First-principles data

compound, case, functional, remark, result
amorphous InGaZnO4 (a-InGaZnO4), "O atom (neighbours Ga at 1.86 Å (which has 4 O), Zn at 1.92 Å (4 O), In at 2.15 Å (5 O), Zn at 2.38 Å (5 O)), defect-free, quenched sample 7, 1 eV broadening, energy scale calibrated to ZnO's measured peak", LAK with a full core hole on r²SCAN geometries, not checked against measurements; a learned potential made the glass, "maximum cross-section σ_max of the 1st of 3 O K-edge absorption peaks 1.06 Mb; O K-edge absorption cross section at the 2nd of 3 peaks 1.01 Mb; σ_peak (O K-edge XAS, peak 3 of 3) 0.43 Mb"
amorphous In-Zn oxide (In:Zn = 1:1), "O atom (of a hydroxyl; neighbours Zn at 2.02 Å (which has 4 O), In at 2.21 Å (6 O), Zn at 2.27 Å (5 O); H at 0.990 Å; 0.99 Å from the defect) at interstitial H (charge +1; as a hydroxyl; nearest metals Zn at 2.4 Å, In at 2.5 Å, Zn at 2.6 Å, In at 2.6 Å and In at 2.7 Å), 1 eV broadening, energy scale calibrated to ZnO's measured peak", r²SCAN with a full core hole, not checked against measurements; a learned potential made the glass, maximum cross-section σ_max of the 1st of 2 O K-edge absorption peaks 1.16 Mb; O K-edge absorption cross section at the 2nd of 2 peaks 1.05 Mb